With PET-OMAD-S (machine-learned potential), we obtain for ZrGeSi4N8 (Pm) (remark: doubtful: the cell and its end members may not have kept one structure) a GeSi₂N₄–ZrSi₂N₄ mixing energy (Pm endmembers as reference) of 30.46 meV per atom.